Calculated properties

According to r2SCAN, an In atom (bonded to 5 O; 3.50 Å from the defect) at interstitial H (charge -1; as H on metal; nearest metals In at 1.8 Å, Ga at 2.8 Å, In at 3.1 Å, In at 3.1 Å and Zn at 3.2 Å) in a-InGaZnO4 at a low density of 4.75 g/cm³ (remark: not checked against measurements; a learned potential made the glass; usually not the lowest form at this charge; without the cell's charged background, about 0.2 eV higher per unit of positive charge; with the core hole its sign may differ) has an In 1s BE shift (initial state only) vs. mean In BE of the defect-free film of -0.13 eV and an initial-state ΔBE(In 1s) vs. the same atom without the defect of -0.36 eV.
At the r²SCAN+rVV10 level, a polar o-phase (Pca21) HfO2 (001) film with 6 layers of metal ions and vacuum on both sides (polar axis c, 1×2 cell, with 2 × (OH⁻ added on the positive face and H⁺ added on the negative face), doped with 1 Nb for Hf and 1 N for O per 52 Å² cell, dopants in the outermost cation layer at the polarization's negative face) (remark: this method missed its lab check) shows a segregation energy from the film's middle (negative if favorable) of -1.147 eV per Nb.
According to LDA, Ruddlesden-Popper Ca2ZrO4 ((001) film at +2% biaxial strain, space group Pbca) (remark: not checked against measurements) has an energy of the strained cell relative to the stress-free cell of 68.4 meV per formula unit and a mean biaxial stress (negative if compressive) of 4.8 GPa.
At the PBE0-D3(BJ)//ωB97X-D3(BJ) level, gaseous CF3CF2CH3 (name: 1,1,1,2,2-pentafluoropropane) shows a vertical ionization potential of 12.55 eV and an adiabatic ionisation energy of 11.18 eV.
According to r²SCAN molecular dynamics, the recoil ejection of SiH from the surface of H-passivated Si(110) (one H per top-layer Si) (1.25 nm² cell, 0 K, one simulation of a 10.53 eV kick along the outward normal to the whole SiH unit, which is anchored by 3 Si-Si bonds and whose Si sits 1.22 Å below the top atom) has a maximum pull-back force F_max(SiH) of 4.37 eV/Å, an outward z-displacement of SiH at the point of maximum force of 1.31 Å, a SiH desorption angle, measured from the normal as it comes clear of 42 degrees, a translational kinetic energy of SiH parallel to the surface at the moment of escape of 0.38 eV, a KE_rot + KE_vib of SiH as it clears the surface of 0.40 eV and an instantaneous kinetic energy of the substrate atoms as the SiH breaks clear of 0.84 eV.
At the LAK + Landauer transport level, the Al-terminated θ-CuAl2(110) / 6 atomic planes of rock-salt TiN(001) / Al-terminated θ-CuAl2(110) junction (stacking sequence from the bottom, 5:12:5 surface-cell match, coherency strain at most 2.8%, relative azimuthal rotation of close-packed rows between neighbours 16° then 16°) (remark: the same calculation in r2SCAN missed its lab check on sharp joins of pure metals; an idealized interface; may not be converged; a lower structure may exist) shows an area-specific resistance of 3.48 fΩ m², an average reflection probability R of 75.3 % and a Landauer–Büttiker conductance per unit area of 0.2162 ×10¹⁵ S/m².
According to unimolecular rate theory on r²SCAN-D4//PBE0-D3(BJ), gaseous Al(EtCp)I2 (10 Pa mixed with 100 Pa of N2) (remark: the same calculation in ωB97M-V missed its lab check on main-group rates; faster routes may be missing) has a log k upper limit (base 10, k in s⁻¹) for total one-step unimolecular decomposition at 100 °C of -10.2, a log k upper limit (base 10, k in s⁻¹) for total one-step unimolecular decomposition at 200 °C of -5.3, a log k upper limit (base 10, k in s⁻¹) for total one-step unimolecular decomposition at 300 °C of -2.0, a log k upper limit (base 10, k in s⁻¹) for total one-step unimolecular decomposition at 400 °C of 0.2 and a temperature at which the maximum estimate of the total one-step unimolecular dissociation rate reaches 0.01 s⁻¹ of 300 °C.
According to r²SCAN-D4//ωB97X-D3(BJ), the gas-phase dissociative electron attachment e⁻ + ZnMe(tBu) → ZnMe + tBu⁻ (remark: not checked against measurements) has a thermochemical threshold E_th(0 K) of 2.52 eV.
When Nb2C (phase not stated) is measured, the formation enthalpy is -45.4 kcal/mol (298 K). At the rev-vdW-DF2 level, Nb2C (diniobium carbide) (Pnma) (remark: not checked against measurements) shows a formation energy per atom of -0.55 eV atom⁻¹.
According to optB88-vdW//r²SCAN+rVV10, the reaction Hf(NMe2)4 → C8H23HfN4* + H* (by C-H scission; Hf(NMe2)4 = tetrakis(dimethylamido)hafnium) at a full inhibitor layer of CF3COOH (bound by CF3COOH → C2O2F3* + ½ H2; 6.1 per nm²), less one molecule per cell, on clean (111) facet of Cu (simulation cell cross-section 1.48 nm²) (remark: not checked against measurements) has an E_TS − E(separated reactants) of -0.84 eV, a reaction barrier from the adsorbed state of 0.54 eV and an E(adsorbed products) − E(separated reactants) of -1.77 eV.
According to RPBE//rev-vdW-DF2, the reaction Si3H8* + Cl* → SiH3SiH2SiH2* + HCl* on Mo/Si-terminated tetragonal MoSi2(110) (remark: an adsorbate has partly split) has a reaction barrier referenced to the separately adsorbed reactants of 1.15 eV.
At the r2SCAN level, (110) surface of CsCl-type IrAl after random deposition of 7.9 N atoms per nm² and annealing (averaged over 2 configurations, surface cell area 101 Å²) shows a mean interatomic distance of bonded Al–N pairs linking added atoms and substrate of 1.86 Å and a mean interatomic distance of bonded Ir–N pairs linking added atoms and substrate of 2.11 Å.
At the r²SCAN-D4//ωB97X-D3(BJ) level, the gas-phase dissociative electron attachment e⁻ + NbF5(OH2) → NbF4(OH2)⁻ (as loosely held pieces) + F (remark: not checked against measurements) shows a thermochemical threshold E_th(0 K) of 4.54 eV.
According to PBEsol, Ta_4/TaC(100) (clean surface) (not reacted with the substrate) (remark: the same calculation in r2SCAN+rVV10 missed its lab check) has an energy of the heaped or upright form less the flat-lying form of 3.38 eV.
At the ωB97M-V//ωB97X-D3(BJ) level, the gas-phase dissociative electron attachment e⁻ + SnEt3Cl → SnEt3 + Cl⁻ (remark: not checked against measurements) shows a thermochemical threshold E_th(0 K) of 0.72 eV.
According to LDA on r²SCAN geometries, the anti-phase boundary on the (110) plane in CoAl (cobalt aluminide) (Pm-3m) (fault vector 1/2[1-11], laterally relaxed away from the ideal geometry, at 2% biaxial tension in the fault plane) (remark: the same calculation in r2SCAN missed its lab check) has a fault energy per unit area of 1130 mJ/m².
According to r²SCAN-D4//ωB97X-D3(BJ), the gas-phase ligand exchange Ni(CH2CHCH2)2 + AlCl3 → Ni(CH2CHCH2)Cl + Al(CH2CHCH2)Cl2 (remark: not checked against measurements; a lower saddle may exist) has a H(TS) − ΣH(isolated starting reactants) at 298 K for step 1 of 2 on the singlet path of -35.3 kJ/mol.
According to transition-state theory on rev-vdW-DF2//r²SCAN+rVV10, the etch step (*C)3SiF + H(g) → (*C)2SiHF + *C• (H• breaking the Si-C back bond, from the Si side) on (0001) face of 4H-SiC with one fluorine atom bonded to every surface silicon atom (supercell cross-section 0.98 nm²) (remark: r2SCAN+rVV10 missed its lab check on barriers; a higher saddle may lie on the way; a lower path may exist; on the hexagonally stacked one of this polytype's two terraces; semilocal DFT tends to lower or remove radicals' barriers) has a log₁₀ of the barrier-crossing rate (s⁻¹ per free site) from the gas phase at 25 °C and 1 Torr of -10.1, a log₁₀ of the barrier-crossing rate (s⁻¹ per free site) from the gas phase at 250 °C and 1 Torr of -3.7 and a log₁₀ of the barrier-crossing rate (s⁻¹ per free site) from the gas phase at 600 °C and 1 Torr of -0.3.
At the r²SCAN+rVV10 level, a Ru atom (in C7H9Ru; bonded to 5 C, and to O and 4 Ru of the surface) of the adsorbed product of the step Ru(EtCp)2 → Ru(EtCp)* + EtCp* on O(2×2)/Ru(0001) surface with hcp-site O at 1/4 ML coverage (adsorbed at a surface density of 0.99 × 10¹⁴ per cm²) (remark: the product may have lower forms) shows a length of the shortest ruthenium–carbon bond of 2.14 Å, a length of the longest ruthenium–carbon bond of 2.19 Å, a length of the Ru-O bond to the substrate of 2.28 Å, a shortest bond length Ru-Ru (to the surface) of 2.40 Å, a longest bond length Ru-Ru (to the surface) of 3.31 Å and a height above the topmost non-hydrogen atom of the adsorbate-free surface of 1.0 Å.
According to RPBE//rev-vdW-DF2, SiHCl2(ads) → SiHCl(ads) + Cl(ads) on Si-terminated NbSi2(10-12) (remark: not checked against measurements) has a reaction energy with each species adsorbed separately of -0.63 eV.
According to B2GP-PLYP-D3(BJ)//ωB97X-D3(BJ), the gas-phase dissociation GeF4(NHMe2) → GeF3(NHMe2) + F (remark: not checked against measurements) has a bond dissociation energy at 0 K of 5.34 eV.
According to PBE0-D3(BJ)//ωB97X-D3(BJ), gaseous TiCl(OMe)2⁻ (triplet, anion of: chlorodimethoxotitanium) (remark: the singlet is spin-contaminated, so the true gap may differ much; a ground state's spin is unsure) has an electronic energy difference (singlet minus triplet) of 0.15 eV.
According to B3LYP-D4/C-PCM, the first transition state in the aqueous oxidation of the Si-Si bond of SiH(OSiH3)(SiH3)-SiH3 (a cluster model of silicon's native oxide) by peracetic acid (3 further explicit waters, etchant at 1 mol/L, multistep oxidation; at this point: Si-O forms and 2 H transfers) has a Si–Si distance to the leaving group of 2.355 Å, an imaginary frequency (absolute value) of 389 cm⁻¹, a length of the partially formed Si-O bond of 2.087 Å and a forming bond–leaving group bond angle of 87 degrees.
According to PBEsol, Ge-doped m-ZrO2 (P21/c), 6.25 cat% Ge (-3% biaxial strain relative to the polar phase's (001) plane, lowest-energy orientation for this phase, one Zr30Ge2O64 SQS cell) (remark: not checked against measurements) has an energy relative to the polar orthorhombic Pca2_1 film of -53.5 meV per formula unit.
At the PBE0-D3(BJ) level, the gas-phase reaction In(NMe2)2(OiPr) → In(NMe2)(OiPr) + NMe2 (remark: not checked against measurements) shows a ΔH_diss(298 K) of the bond of 202.5 kJ/mol and a ΔrS(298 K, 1 bar) of 188 J/(mol K).
According to r2SCAN, interstitial Ag in beta-Si3N4 (P63/m) (net spin 1 μB at charge -2 and 0 μB at charge -3) (remark: one charge is never the lowest (negative U)) has an offset ΔQ of the potential energy curve minima for charge states -2 and -3 of 1.17 amu^½ Å and a maximum atomic displacement between charge states -2 and -3 of 0.11 Å.
At the detailed balance with unit sticking on r²SCAN+rVV10//rev-vdW-DF2 level, I adatom on Hf/N-terminated HfN(100) (remark: the same calculation in rev-vdW-DF2 missed its lab check on binding energies; the program warned about an electronic state) shows a log10 of the desorption rate constant in s⁻¹ at 200 °C of -28.9, a log10 of the desorption rate constant in s⁻¹ at 300 °C of -21.4 and a log10 of the desorption rate constant in s⁻¹ at 400 °C of -16.2.
According to transition-state theory on rev-vdW-DF2//r²SCAN+rVV10, the reaction O-H* + Ru(EtCp)(NC4H4) → O-Ru(EtCp)* + pyrrole (Ru(EtCp)(NC4H4) = (ethylcyclopentadienyl)(pyrrolyl)ruthenium) at a full inhibitor layer of (dimethylamino)trimethylsilane (bound by SiMe3(NMe2) + H* → SiC3H9* + C2H7N; 0.7 per nm²) on model SiOCH: methylated a-SiO2, 2.8 Si-CH3 nm⁻², 1.4 OH nm⁻² (1.45 nm² supercell, gas pressure 10 Pa) (remark: not checked against measurements; from a constrained structure, not a true saddle; one patch of a glass that a learned potential made; the slab may have a lower form; the true top may be higher; with estimated vibrations) has an Arrhenius parameter E_a for the rate constant from the adsorbed state at 250 °C of 1.11 eV, a log10 of the rate constant from the adsorbed state in s⁻¹ at 250 °C of 1.2, a log10 of the back-reaction rate constant in s⁻¹ at 250 °C of 12.3 and a base-10 logarithm of the reactive sticking coefficient, 250 °C of -15.3.
At the r2SCAN level, wurtzite-structure GaN with 50% of its cation sites occupied by Sc (stress-free, single Ga24Sc24N48 special quasirandom structure, collective polarization reversal through the hexagonal-BN-like intermediate) (remark: not checked against measurements) shows an energy barrier to polarisation reversal, ΔE_b of 90.6 meV per formula unit and an energy difference between the reversed and initial states at fixed dopant positions of 1.7 meV per formula unit.
According to scalar-relativistic Hartree-Fock, an isolated system of one neutral yttrium atom and one neutral cadmium atom (lowest-lying state found, unrestricted orbitals) (remark: unlike r2SCAN's) has a net unpaired electron count at an internuclear distance of 0.3 Å of 3, a net unpaired electron count at an internuclear distance of 0.45 Å of 5 and a net unpaired electron count at an internuclear distance of 0.5 Å of 5.
At the r²SCAN ΔSCF on r²SCAN+rVV10 geometries level, a surface Mo atom (bonded to H, O and 10 Mo; 1.1 Å below the adsorbate-free surface's top heavy atom) beside the adsorbed product of the step NH3 → NH2* + H* (NH3 dissociates at a bond to H) on 0.5 ML O(3-fold hollow)/Mo(110)-(2×1) (adsorbed at a surface density of 0.89 × 10¹⁴ per cm²) (remark: the product may have lower forms) shows a binding energy of the Mo 3d5/2 photoemission line (zero at the Fermi level, calibrated using one measured line) of 228.11 eV, a XPS chemical shift of Mo 3d5/2 from the substrate component of 0.21 eV, an initial-state term of ΔE_B(Mo 3d5/2) relative to the substrate line of 0.28 eV and a final-state component of the Mo 3d5/2 CLS (referenced to the substrate line) of -0.07 eV.
According to transition-state theory on r²SCAN+rVV10, the reaction MoCp2H2 → MoH(C5H5)2* + H* (MoCp2H2 = bis(cyclopentadienyl)dihydridomolybdenum) on bare Co(0001) (0.84 nm² cell, gas at 10 Pa) (remark: this method missed its lab check on sticking probabilities; crowded by its periodic images; the adsorbed molecule has a nearly broken bond) has an Arrhenius parameter E_a for the rate constant from the adsorbed state at 250 °C of 0.24 eV, a base-10 logarithm of the Arrhenius A factor for reaction from the adsorbed precursor state in s⁻¹ at 250 °C of 12.9 and a log10 of the rate constant from the adsorbed state in s⁻¹ at 250 °C of 10.6.